First-principles data

| Crystal | Symmetry | System | Functional | Remark | Result |
|---|---|---|---|---|---|
| iridium zinc boride Ir28Zn28B | C2/m, #12 | (10-1)-oriented surface | RPBE | - | *OH adsorption energy ΔE from RPBE -0.77 eV; chlorine adsorption energy calculated with the RPBE functional -1.52 eV; energy of adsorption of Cl minus that of OH using the Hammer–Hansen–Nørskov revised PBE (RPBE) functional -0.74 eV |
| Ta-Pt-Cu compound TaPt10Cu4 | I4/m, #87 | slab: large | RPBE | −0.94 eV on another face | *OH adsorption energy ΔE from RPBE 0.80 eV |
| Th3As5S | C2/m, #12 | (001)-oriented surface | RPBE | - | *OH adsorption energy ΔE from RPBE -0.12 eV; energy of adsorption of H minus that of OH using the Hammer–Hansen–Nørskov revised PBE (RPBE) functional 0.11 eV |
| mercury ruthenium oxide Hg2Ru2O7 | Fd-3m, #227 | (111)-oriented surface, slab: large | RPBE | - | *OH adsorption energy ΔE from RPBE 0.58 eV; *OOH adsorption energy ΔE from RPBE 3.64 eV; OH adsorption energy minus OOH adsorption energy using the RPBE functional -3.05 eV |